At the GGA-PBEsol level, Nb4Al3 (P6/mmm) shows a ΔHf of -0.27 eV/atom.